DFT results

| formula | symmetry | system | functional | remark | calculated lowest direct band-gap energy E_dir [eV] | expt. |
|---|---|---|---|---|---|---|
| NaLiSeO₄ | I4̄, No. 82 | - | HSE06 hybrid DFT | - | 6.395 | - |
| chalcopyrite CdSiP₂ | - | - | DFT (PBEsol) | - | 1.240 | smallest direct gap 2.71 eV (chalcopyrite, 90 K, thermoreflectance) |
| Na₂TiNi₂S₄ (sodium titanium nickel sulfide) | C2/m, No. 12 | (010) facet, 7.0 Å film | HSE06 hybrid DFT | doubtful | 0.208 | - |
| CdSn₂Te₃ (cadmium tin telluride) | I4/mmm, No. 139 | (100) facet, 4.4 Å film | HSE06 hybrid DFT | - | 1.402 | - |
| MgZn₃O₄ (magnesium zinc oxide) | - | thin (100)-oriented layer, about 11 Å thick, with Cd for the outermost Zn | HSE12 | - | 2.938 | - |
| AgAlSe₂ (silver aluminum selenide) | P3m1, No. 156 | (112̄0) facet, 3.7 Å film | mTASK | - | 3.911 | bulk AgAlSe2 (chalcopyrite, I-42d): band gap 2.55 eV |
| Ta2Se3 | P21/m | (110) surface, 5.9 Å film | HSE06 hybrid DFT | - | 0.366 | - |
| AgS₂ (silver sulfide) | Fmmm, No. 69 | 2D slab, 2 layers | r2SCAN+D3(BJ) | doubtful: the gap is so narrow that the bands may be crossed or inverted | 0.942 | - |
| CuHgInTe₃ (copper mercury indium telluride) | Cm, No. 8 | (010) facet, 6.7 Å film | HSE06 hybrid DFT | - | 1.453 | - |
| Cs₄ZnAs₂ (cesium zinc arsenide) | R3̄m, No. 166 | (112̄0) facet, 12.3 Å film | HSE06 hybrid DFT | - | 0.979 | - |
| CaAg2S2 | P-3m1 | - | HISS | - | 2.353 | - |
| InGaNAs | Pmc21 | (110) surface, 9.9 Å film | r2SCAN meta-GGA | - | 1.019 | - |
| (100) Ba₂CdB₂O₆ surface | C2/m, No. 12 | 8.5 Å film | HSE06 hybrid DFT | - | 4.080 | - |
| YAgS₂ (yttrium silver sulfide) | C2, No. 5 | (100) facet, 10.0 Å film | DFT-LDA | - | 1.773 | - |
| PtAgO₂ (platinum silver oxide) | C2/m, No. 12 | - | HSE06 hybrid DFT | - | 1.877 | - |
| (112̄0) Sc₂AsSb surface | R3̄m, No. 166 | 3.9 Å film | HSEsol | - | 1.496 | - |